{"compound": "HfO2", "space_group": "#29", "system": "Hf vacancy, net spin 1 μB at charge -1 and 0 μB at charge -2", "method": "r²SCAN", "remark": "such energies were too low in their lab check", "E_em for electron capture at q = -1 (vertical, if radiative) [eV]": 2.39, "vertical photoionization energy for electron emission from charge state -2 [eV]": 4.78, "vertical luminescence energy for valence-band hole capture, initial defect charge -2 [eV]": 0.16, "vertical optical transition energy for hole ionization at q = -1 [eV]": 2.55}